## Zr6CoSb2 (P-62m, hexagonal)
r2SCAN meta-GGA results
formation enthalpy: -0.61 eV/atom

## Sm2HgO4 (C2/m, monoclinic)
HSE06 hybrid DFT results
ρ_calc: 8.41 g/cm³
formation energy ΔEcp relative to the most competing phases: -46 meV/atom

## Ag3InGa2Se6 (I-4), interstitial Na
a hydrogen-like model (on r²SCAN+rVV10's band mass) results
remark: a hydrogen-like estimate
DD-RSH-CAM donor transition level below the conduction band minimum: 0.01 eV
min(ET − EV, EC − ET) for the deepest defect level in DD-RSH-CAM: 0.01 eV

## Gd(SH)S (P21/m), (001) surface
r²SCAN+rVV10 results
valence band maximum below the vacuum level: 6.58 eV

## silver ditungstate (P-1, triclinic)
r²SCAN+rVV10 results
formation enthalpy: -1.76 eV/atom

## K3Zn2O4 (C2/c, monoclinic)
r2SCAN meta-GGA results
formation enthalpy: -1.41 eV/atom

## indium bismuthide (P4/nmm, tetragonal), (101) face
r²SCAN+rVV10 results
surface energy σ: 0.50 J m-2

## AgZn2GaS4 (I-42m)
a fit to the RPA's screening (on r²SCAN's bands) results
inverse range of the dielectric screening: 1.27 Å⁻¹

## Th5Pd2 (C2/c, monoclinic), (20-1) face
DFT-LDA results
electron work function: 3.71 eV

## Hf2SnO5 (Pmmn)
r2SCAN meta-GGA results
magnetic moment: 0.00 Bohr magnetons per atom

## Pd7Ge (Fm-3m, cubic), (111) face
r2SCAN meta-GGA results
meta-GGA (r2SCAN) adsorption energy for *O: 1.123 eV
OOH adsorption energy (r2SCAN): 3.65 eV
atomic oxygen adsorption energy minus OOH adsorption energy from the r²SCAN meta-GGA: -2.53 eV

## La2Zn12Al5 (R-3m, rhombohedral), (10-11) face
r2SCAN meta-GGA results
remark: on (10−11), C next to Zn, O to Al and La
r2SCAN E_act for CO2_ads dissociation: 0.66 eV